{"compound": "zinc blende Al0.67Sc0.33N with Zn on 4.17% of the cation sites and O on 4.17% of the anion sites", "system": "stress-free, one quasi-random Al30Sc16Zn2N46O2 cell", "method": "GGA-PBEsol", "remark": "not checked against measurements", "unit-cell dimension a [Å]": 4.538}
{"compound": "the reaction HCHO* → CH2* + O* on Mo(110) precovered with 1.1 PhMe per nm²", "system": "1.75 nm² cell", "method": "RPBE//rev-vdW-DF2", "forward activation barrier from the adsorbed reactant [eV]": 0.41, "reverse barrier referenced to the products adsorbed separately [eV]": 1.86}
{"compound": "monoclinic gallium oxide", "system": "cadmium substitutional on gallium, charge 0, spin 1/2, on the Ga site with 6 O at a mean 2.00 Å, about C1 symmetry, nucleus: O with 3 Ga at 1.86 to 2.07 Å and 1 Cd at 2.21 Å, 4.35 Å from the atom with the most spin", "method": "HSE06", "local p-channel spin population (PAW-sphere projection) [electrons]": 0.098}
{"compound": "bare AlN(10-10) surface", "system": "C atom (in C12H10Co2O6; bonded to H, 2 C and 2 Co) of reacted dicobalt hexacarbonyl tert-butylacetylene (rearranged), θ = 0.59 nm⁻²", "method": "r²SCAN ΔSCF on r²SCAN+rVV10 geometries", "remark": "not checked against measurements; other products may be lower; less sure, as electrons probably drifted into a level that the hole pulls down", "core-level C 1s binding-energy shift (relative to C bonded to H, C and 2 Co in gaseous CCTBA) [eV]": 0.12, "final-state (screening) part of the C 1s shift (relative to C bonded to H, C and 2 Co in gaseous CCTBA) [eV]": -0.80}
{"compound": "amorphous In-Ga mixed oxide with a molar In-to-Ga ratio of 1:2", "system": "In atom (bonded to 5 O; to 6 O without the defect; 2.49 Å from the defect) at an O vacancy (charge +2; the missing O was bonded to 2 In and 1 Ga; nearest metals In at 2.1 Å, Ga at 2.2 Å, In at 2.5 Å, In at 2.9 Å and In at 3.1 Å)", "method": "r²SCAN", "remark": "such values missed their lab check, which had only other elements; a learned potential made the glass; includes a lasting rearrangement of the glass", "¹¹⁵In quadrupolar coupling constant C_Q [MHz]": 321, "electric-field-gradient (EFG) asymmetry η": 0.55}
{"compound": "amorphous indium gallium zinc oxide with an atomic ratio of In:Ga:Zn = 4:1:1", "system": "O atom (of a hydroxyl; neighbours Ga at 2.12 Å (which has 5 O), In at 2.19 Å (6 O), In at 2.29 Å (6 O); H at 0.986 Å; 0.99 Å from the defect) at interstitial H (charge +1; as a hydroxyl; nearest metals Ga at 2.7 Å, Ga at 2.7 Å, In at 2.8 Å, In at 2.8 Å and In at 3.0 Å)", "method": "HSE06 ΔSCF on r²SCAN geometries", "remark": "a learned potential made the glass; without the cell's charged background, about 0.2 eV higher per unit of positive charge", "ΔBE(O 1s) relative to the O mean in the defect-free film [eV]": 1.09}
{"compound": "amorphous indium gallium zinc oxide with an atomic ratio of In:Ga:Zn = 1:4:1", "system": "O atom (bonded to 2 In and 1 Ga; 3.95 Å from the defect) at an O vacancy with one H 2.5 Å away (charge +1; as H on metal; the missing O was bonded to 3 Ga; the metals nearest to the vacant site are Ga at 1.8 Å, Ga at 2.2 Å, Ga at 2.3 Å, Zn at 2.8 Å and Ga at 3.1 Å)", "method": "LAK on r²SCAN geometries", "remark": "such values missed their lab check; a learned potential made the glass", "C_Q(¹⁷O) [MHz]": 4.98}
{"compound": "pristine Cu(100)", "system": "Cl atom (bonded to B, and to Cu of the surface; one of 2 alike) of intact adsorbed BCl3, θ = 0.99 nm⁻²", "method": "r²SCAN+rVV10", "length of the Cl–B bond [Å]": 1.85, "adsorbate–surface Cl–Cu bond length [Å]": 2.51, "height along the surface normal, measured from the adsorbate-free slab's topmost heavy atom [Å]": 2.6}
{"compound": "C-type yttrium oxide", "system": "hydrogen–germanium complex (H_i–Ge_Y), minimum-energy configuration at every charge state", "method": "HSE06", "remark": "the pair may not be bound; its two charges lie on unlike sites or axes; not checked against measurements", "E(0/2-) - E_VBM [eV]": 4.13, "pressure coefficient of the (0/-2) charge transition level with respect to the valence band edge [meV/GPa]": 11, "rate of change with pressure of EC − ET for the (0/-2) level [meV/GPa]": 18}
{"compound": "amorphous indium gallium zinc oxide with an atomic ratio of In:Ga:Zn = 3:2:1", "system": "O atom (bonded to 2 In and 1 Ga; to 1 In and 2 Ga without the defect; 2.79 Å from the defect) at interstitial H (charge +1; as a hydroxyl; nearest metals In at 2.6 Å, In at 2.7 Å, In at 2.7 Å, Ga at 2.8 Å and In at 3.0 Å)", "method": "r²SCAN", "remark": "such values missed their lab check; a learned potential made the glass", "C_Q(¹⁷O) [MHz]": 4.86, "electric-field-gradient (EFG) asymmetry η": 0.14}
{"compound": "rhombohedral lanthanum aluminate", "space_group": "No. 167", "system": "vacancy–nitrogen complex (V_La–N_O), minimum-energy configuration at every charge state", "method": "r²SCAN", "remark": "rough, as the host's stress is far from linear; the supercell may bias an open shell's anisotropy; not checked against measurements", "lowest principal value of the force dipole tensor at defect charge q = -3, Fermi level at the top of the valence band (positive when it dilates the crystal) [eV]": -1.3, "intermediate principal value of the elastic dipole tensor (positive = expansive) for charge state -3, Fermi level at the VBM [eV]": 3.9, "largest principal value of the elastic dipole tensor in charge state -3 with the Fermi level at the VBM (positive for lattice expansion) [eV]": 7.2}
{"compound": "calcium fluoride", "space_group": "No. 225", "system": "beryllium substitutional on calcium", "method": "r²SCAN", "remark": "this charge state isn't settled", "Bader charge on Be for defect charge state q = +3 [e]": 1.79, "Bader charge on Be for defect charge state q = +1 [e]": 1.79}
{"compound": "YAG (Y3Al5O12)", "space_group": "Ia-3d", "system": "Pb on Al's site, on the 16a site with 6 O neighbours at a mean 1.92 Å", "method": "HSE06", "remark": "this method missed its lab check", "max. stable charge state q [e]": 1, "lowest thermodynamically stable charge state [e]": -1}
{"compound": "bixbyite indium oxide", "system": "rhodium substitutional on indium, at the In site with 6 O neighbors (average distance 2.18 Å), spin moment 2 μB in the +2 charge state and 1 μB in the +1 charge state", "method": "HISS", "remark": "the carrier changes its orbital on the way; from an extrapolated curve; such barriers missed their lab check, and real ones can be far lower", "electron capture barrier Eb (classical, CCD, initial charge state q = +2) [eV]": 0.89}
{"compound": "a shorted capacitor of polar (Pca21) ZrO2 (001) between Mo(110) electrodes", "system": "8 cation planes thick, bcc Mo strained to fit the film, abrupt single-domain model, polarization counted from cubic fluorite", "method": "PBEsol with a finer k-mesh on r²SCAN+rVV10 geometries", "remark": "the same calculation in r2SCAN+rVV10 missed its lab check; includes any change in the interface's bonding", "change in electron Schottky barrier height on polarization reversal (P away from minus toward the electrode) [eV]": 0.00}
{"compound": "hexagonal La2O3(0001) with no adsorbates", "system": "etch step *LaF + HF(g) → *LaF-F + H (on 1 O) (HF splitting its H-F bond; once the site has reacted with 1 HF), 1.20 nm² surface cell", "method": "rev-vdW-DF2//r²SCAN+rVV10", "remark": "not checked against measurements", "E(product) − E(separated reactants) [eV]": -1.49, "energy of the same dissociation relative to the separated reactants, product in its lowest-energy structure found even if bonded otherwise than in the equation [eV]": -1.92}
{"compound": "dimer-reconstructed diamond(100)-(2×1) capped with one H per dimer atom", "system": "etch step (*C)2(*CH)CH + CF3(g) → (*C)2(*CH)C• + CHF3(g) (CF3• taking H), 1.01 nm² surface cell", "method": "r²SCAN+rVV10", "remark": "its k-points omit Γ, so the gap may be too wide", "position of the slab's highest filled level prior to reaction, with the vacuum level set to zero [eV]": -4.66, "lowest unoccupied level of the slab relative to the vacuum level before reaction [eV]": -0.30, "E_HOMO of the reacted slab (E_vac = 0, any gas product removed) [eV]": -4.33}
{"compound": "a-SiO2 on a-InGaZnO4", "system": "O atom (bonded to 2 O at 1.40 to 1.41 Å with an angle of 107°; bonded to the added O; 6.2 Å into the amorphous InGaZnO4 from the other interface) at interstitial O (charge +2; 6.2 Å into the amorphous InGaZnO4 from the interface) in a stack", "method": "PBEsol ΔSCF on HSE06 geometries", "remark": "atoms' shifts narrowly missed their lab check; one small model of the interface; includes a wider rearrangement of the stack; an unsure alignment; atoms move off their sites", "O 1s CLS vs. mean BE inside defect-free a-InGaZnO4 [eV]": 4.70, "initial-state O 1s CLS vs. the mean line of the defect-free a-InGaZnO4 interior [eV]": 4.22, "final-state contribution to the O 1s core-level shift relative to the mean line inside defect-free amorphous InGaZnO4 [eV]": 0.48}
{"compound": "4H-silicon carbide", "system": "fluorine–silicon complex (F_i–Si_C), C(h) site, total magnetization 0 μ_B (q = +1) and 1 μ_B (q = 0), metastable structure at q = +1", "method": "DD-r²SCAN", "remark": "one charge is never the lowest (negative U); one vibration describes it poorly; such values missed their lab check", "HR factor, q = +1, starting at the q = 0 geometry": 51, "ħΩ (charge +1, +1/0 configuration coordinate) [meV]": 29, "ħΩ (charge 0, +1/0 configuration coordinate) [meV]": 42, "emission FWHM at 0 K for hole capture in charge state 0 [eV]": 0.29}
{"compound": "Ru_Si at the (103)[010] symmetric tilt grain boundary in C11b WSi2", "system": "solute at its minimum-energy site, area per solute 1.00 nm²", "method": "r²SCAN", "d_min(Ru-Si) at the Ru solute [Å]": 2.19, "d_min(Ru-W) at the Ru solute [Å]": 2.76, "Bader charge of the Ru solute [e]": -1.40, "Voronoi polyhedral volume of the Ru solute atom [Å^3]": 14.1}
{"compound": "HfSiO4 glass", "system": "reaction Si-O + HCl → Si-Cl + H-O of one molecule with one Si-O bond, one typical bond, r(Si–O) = 1.65 Å, CN(attacked Si) = 4 O, CN(leaving O) = 1 Si + 2 Hf, θ at O = 125°, 137° relative to the bond", "method": "PBE0-D3(BJ) on r²SCAN+rVV10 geometries", "remark": "a learned potential made the glass; the highest of 2 saddles; leaves out any barrier to the bond's final parting", "theoretical zone-center band gap of the transition-state supercell [eV]": 5.15}
{"compound": "amorphous In-Ga oxide (In:Ga = 1:5)", "system": "Ga atom (bonded to 4 O; 2.32 Å from the defect) at interstitial H (charge -1; as H on metal; nearest metals Ga at 1.7 Å, In at 1.8 Å, Ga at 2.3 Å, In at 2.8 Å and Ga at 3.6 Å)", "method": "LAK on r²SCAN geometries", "remark": "such values missed their lab check; a learned potential made the glass; usually not the lowest form at this charge", "⁷¹Ga quadrupole coupling constant (C_Q) [MHz]": 23.4}
{"compound": "gas-phase ligand exchange Ta((CH3)3CN)(N(CH3)2)3 + SiH2I2 → Ta((CH3)3CN)(N(CH3)2)2I + SiH2IN(CH3)2", "method": "transition-state theory with Eckart tunneling on ωB97M-V//ωB97X-D3(BJ)", "remark": "not checked against measurements; a far lower saddle may exist; overstated, as the saddle lies below the reactants", "log₁₀[k∞(100 °C)/(cm³ molec⁻¹ s⁻¹)]": -15.1, "log₁₀[k∞(200 °C)/(cm³ molec⁻¹ s⁻¹)]": -15.6, "log₁₀[k∞(300 °C)/(cm³ molec⁻¹ s⁻¹)]": -15.8, "log₁₀[k∞(400 °C)/(cm³ molec⁻¹ s⁻¹)]": -16.0}
{"compound": "cleavage of the Si–O bond in the Zr silicate model cluster SiF3-OZr(OH)3 by aqueous HF", "system": "3 extra explicit H2O, [etchant] = 1 M, associative pathway", "method": "ωB97M-V/SMD//B3LYP-D4", "remark": "this method missed its lab check; includes the metal's uptake of water; the metal may hold too few waters; forms with a further bridge, which can be much lower, were left out", "ΔE(IM3, adduct) relative to separated reactants [kJ/mol]": -136.8, "ΔEel(TS4, H transfer) vs. separated reactants [kJ/mol]": -128.4, "ΔEel for separated reactants → Int4 (adduct) [kJ/mol]": -129.0, "electronic energy of the fifth transition state (Si–O bond breaking) relative to the isolated reactants [kJ/mol]": -105.9, "electronic energy of the post-reaction complex with respect to the separated reactants [kJ/mol]": -124.4}
{"compound": "bilayer of GaSe-type GaInS2 (S-Ga-In-S from the bottom) on ZrS2 in AbC AbbA stacking", "system": "site order bottom to top, uppercase = anion, coherently strained layers", "method": "HSE06-D3(BJ) on r²SCAN+rVV10 geometries", "remark": "not checked against measurements", "ΔV (top vacuum − bottom vacuum) [mV]": -445.8}
{"compound": "aqueous cleavage of the B-O bond of [BF3-OSiH3]⁻ (a cluster model of borosilicate glass) by acid hydrolysis with H3O⁺", "system": "3 extra explicit H2O, [etchant] = 1 M, direct route, no adduct", "method": "ωB97M-V/SMD//B3LYP-D4", "remark": "this method missed its lab check", "G(reactant complex) − G(separated reactants) at 25 °C [kJ/mol]": 18.7, "free energy of the activated complex relative to the isolated reactants, new B-O bond forming as an old B-O bond breaks with H transfer, 25 °C [kJ/mol]": 100.4, "relative Gibbs energy of the post-reaction complex (25 °C, separated reactants as zero) [kJ/mol]": 26.5}
{"compound": "cleavage of HCOOH* into HCOO* and H* on the (111) face of rhodium predosed with 2.5 Me-amd per square nanometre", "system": "1.57 nm² cell, Me-amd: N,N'-dimethylacetamidinate", "method": "harmonic transition-state theory on rev-vdW-DF2", "remark": "this method missed its lab check on clean surfaces' barriers; any barrier to entering the layer is left out", "common logarithm of the reaction probability per surface collision from the gas phase at 300 °C, layer blocking not included": 0.0}
{"compound": "amorphous In-Zn mixed oxide with a molar In-to-Zn ratio of 1:5", "system": "O atom (neighbours Zn at 1.98 Å (which has 4 O), Zn at 2.00 Å (4 O), Zn at 2.11 Å (2 O), In at 2.11 Å (5 O); H at 2.30 Å; 2.3 Å from the defect) at an O vacancy with one H 2.3 Å away (charge -1; as H on metal; the missing O was bonded to 1 In and 4 Zn; the metals nearest to the vacant site are Zn at 1.5 Å, Zn at 1.7 Å, Zn at 2.0 Å, Zn at 2.4 Å and In at 2.4 Å)", "method": "HSE06 on r²SCAN geometries", "remark": "such values missed their lab check; a learned potential made the glass; it may ionize in a larger cell; metals trap two of the electrons, and in HSE06 such forms are almost never as stable as charge +1; the sign means little, as η is near 1", "C_Q(¹⁷O) [MHz]": -2.27, "electric-field-gradient (EFG) asymmetry η": 0.93}
{"compound": "amorphous In-Ga mixed oxide with a molar In-to-Ga ratio of 3:1", "system": "Ga atom (bonded to 4 O; 3.74 Å from the defect) at an O vacancy holding one H (charge +1; as H on metal; the missing O was bonded to 3 In and 1 Ga; nearest metals In at 2.1 Å, In at 2.1 Å, Ga at 2.4 Å, In at 2.6 Å and In at 3.6 Å)", "method": "LAK on r²SCAN geometries", "remark": "such values missed their lab check; a learned potential made the glass", "⁷¹Ga quadrupole coupling constant (C_Q) [MHz]": 17.3}
{"compound": "gaseous GeH3(NiPr2)", "system": "name: (diisopropylamino)germane", "method": "binary-encounter-Bethe (BEB) theory on G0W0 levels//ωB97X-D3(BJ)", "remark": "not checked against measurements", "total ionisation cross section σ_ion for 10 eV electrons [Å²]": 0.338, "total ionisation cross section σ_ion for 12 eV electrons [Å²]": 0.797, "total ionisation cross section σ_ion for 15 eV electrons [Å²]": 3.40, "total ionisation cross section σ_ion for 20 eV electrons [Å²]": 9.18, "total ionisation cross section σ_ion for 30 eV electrons [Å²]": 17.4, "total ionisation cross section σ_ion for 50 eV electrons [Å²]": 23.8}
{"compound": "AlAs (F-43m) at 6.25% Zn occupancy of the Al site (1.4×10²¹ Zn atoms per cm³)", "system": "without spin-orbit coupling, periodic arrangement of neutral dopant atoms, undoped bulk r2SCAN cell dimensions", "method": "HSE06 on r²SCAN geometries", "remark": "not checked against measurements", "height of the valence-band maximum (VBM) above the Fermi energy [eV]": 0.214, "εc − εF [eV]": 2.232}
{"compound": "gaseous NiH2", "method": "ωB97M-V//ωB97X-D3(BJ)", "remark": "a ground state's spin is unsure", "ground-state spin multiplicity": 3}